DFT results

Formula	Method	Shortest film–substrate distance [Å]	Interfacial dipole [eV]
cubic Al (111) deposited on cubic AlSb (111)A, coincidence cell 4	r2SCAN+rVV10	2.63	0.105
cubic TaC (100) deposited on tetragonal ZnSb2O6 (100)	r2SCAN+rVV10	2.00	-2.50
cubic TiN (100) deposited on cubic RbBr (100)	r2SCAN+rVV10	3.28	0.660
P6/mmm TaB2(10-12) on Fm-3m CdF2(111), fit 3	r2SCAN+rVV10	2.06	-0.203
tetragonal IrO2 (110) deposited on cubic NaF (100)	r2SCAN+rVV10	2.09	3.03
cubic ScAl3 (111) deposited on hexagonal Si3N4 (10-10)	r2SCAN+rVV10	1.91	-0.512
hexagonal Ti3AlC2 (0001) deposited on orthorhombic MgSiN2 (010)	r2SCAN+rVV10	2.05	1.63
hexagonal TaS2 (0001) deposited on orthorhombic SrCaGe (100)	r2SCAN+rVV10	2.64	3.95
W (110) [Im-3m] deposited on tetragonal MgF2 (100)	r2SCAN+rVV10	2.22	0.159
Pnma CoB(110) on Imma Zn2SnO4(001) [spinel (100)], fit 3	r2SCAN+rVV10	1.35	0.855
Fm-3m CoSi2(110) on F-43m BN(100), fit 2	r2SCAN+rVV10	1.68	-3.04
Pm-3m NiAl(111) on P-31m SrSb2O6(10-11)	r2SCAN+rVV10	1.72	-0.715
tetragonal In (110) deposited on orthorhombic AgCd2GaS4 (100)	r2SCAN+rVV10	2.59	-0.801
cubic LaNi2 (111) deposited on hexagonal AlN (10-10), coincidence cell 2	r2SCAN+rVV10	1.94	-0.957
cubic Mo (110) deposited on cubic MgAl2O4 (110)	r2SCAN+rVV10	2.18	0.700
cubic Fe (110) deposited on cubic BaF2 (110)	r2SCAN+rVV10	2.14	3.00
cubic BaSe (100) deposited on cubic SiC2N4 (100)	r2SCAN+rVV10	2.31	-3.01
orthorhombic TiSi (210) deposited on cubic BeS (110)	r2SCAN+rVV10	2.36	-0.265
cubic ScSe (100) deposited on hexagonal BN (0001)	r2SCAN+rVV10	3.56	0.253
cubic FeCo (110) deposited on cubic Mg2GeO4 (110)	r2SCAN+rVV10	1.79	-0.748
Fm-3m Au(111) on R-3c Cr2O3(0001)	r2SCAN+rVV10	2.80	1.20
I4/mmm La2BiO2(101) on F-43m GaP(100)	r2SCAN+rVV10	1.91	-2.92
cubic TbHg (111) deposited on hexagonal AlN (0001)A, coincidence cell 3	r2SCAN+rVV10	2.20	-0.251
cubic PrMg2 (111) deposited on hexagonal GaN (10-10)	r2SCAN+rVV10	2.63	-0.714